According to r2SCAN, Ir₂PdSi₂(100) surface (space group P4/mbm) (14.0 Å slab) has a vacuum work function of 5.06 eV.